SrBi6V4O20 in P-1 | DFT (r2SCAN) | nearest neighbours (V–O): 1.70 Å | nearest neighbours (Bi–O): 2.13 Å | nearest neighbours (Sr–O): 2.52 Å
MgZnSe2 in Pmc21 | r2SCAN and r2SCAN+rVV10 | largest Pockels coefficient: 1.01 pm/V | largest n3r: 12.0 pm/V | largest n3r over the permittivity along the field: 1.48 pm/V
EuIBr in Pnma | hybrid DFT (HSE06) | electronic permittivity: 4.37 | refractive index: 2.09 | birefringence: 0.005 | reflectance below the gap: 0.125 | electronic polarisability: 12.1 Å³ per formula unit
GeNb2O6 in Cc, holes | HSE06 with spin–orbit coupling | Seebeck coefficient at 600 K (doping 1e+18 per cm³): 690 μV/K | Seebeck coefficient at 600 K (doping 1e+19 per cm³): 492 μV/K | Seebeck coefficient at 600 K (doping 1e+20 per cm³): 295 μV/K | Seebeck coefficient at 600 K (doping 1e+21 per cm³): 113 μV/K